Task: estimate the SCAN+rVV10 result for the Na2CrF4(010) surface [P2_1/c] (9.4 Å film).
Answer: net magnetization 0.6 μ_B/atom

Task: estimate the PBEsol result for Ra2LaOsO6 [Fm-3m] (remark: not the ground state).
Answer: net magnetization 0.3 μ_B/atom

Q: What does mBEEF give for MnAsSe2S2 [P-1]?
A: The net magnetization is 0.4 μ_B/atom.

Task: estimate the r2SCAN result for the Ni2PtF8(001) surface [C2/m] (4.2 Å film) (remark: not the ground state).
Answer: net magnetization 0.4 μ_B/atom

Q: What does HISS give for a (100)-cut slab of FeCo2Pt (about 7 Å thick, with Cu for the outermost Fe)?
A: The net magnetization is 1.5 μ_B/atom.

Task: estimate the rev-vdW-DF2 result for Hf3VTe8 [R-3m] (remark: doubtful).
Answer: net magnetization 0.0 μ_B/atom

Task: estimate the PBEsol result for the NiPt(11-20) surface [P3m1] (5.3 Å film).
Answer: net magnetization 0.6 μ_B/atom

Q: What does LDA give for Ca3CrN3 [Cmcm]?
A: The net magnetization is 0.1 μ_B/atom.

Q: What does r2SCAN give for the TaFeSi(100) surface [Pnma] (9.2 Å film)?
A: The net magnetization is 0.6 μ_B/atom.

Task: estimate the LDA result for the Ti2NbVO8(010) surface [Imm2] (9.8 Å film).
Answer: net magnetization 0.2 μ_B/atom

Q: What does LDA give for the (100) surface of NpIr2Si2 [P4/nmm] (8.2 Å film) (remark: not the ground state)?
A: The net magnetization is 0.7 μ_B/atom.

Q: What does HSE06 give for a (10-10)-cut slab of Mn2AlO6 (about 8 Å thick (on the ordered crystal's own axes), with Zn for the outermost Mn)?
A: The net magnetization is 0.0 μ_B/atom.

Task: estimate the HSE06 result for a two-dimensional (2D) nanosheet of Mn2NiO8 [P-3] (3 layers).
Answer: net magnetization 0.2 μ_B/atom

Q: What does PBEsol give for Co4Pd3Mn2 [C2/m]?
A: The net magnetization is 1.6 μ_B/atom.

Task: estimate the LDA+SOC result for La2FeAlC [P4/mmm].
Answer: net magnetization 0.0 μ_B/atom

Q: What does r2SCAN give for Hf2CrRh [P4/mmm]?
A: The net magnetization is 0.3 μ_B/atom.